Sc8C3OS3 in R-3m / r2SCAN meta-GGA / worst-axis ρ0λ 35.2 ×10⁻¹⁶ Ω m²
Sc4SnCBi in Cmcm / r2SCAN meta-GGA / worst-axis ρ0λ 27.3 ×10⁻¹⁶ Ω m²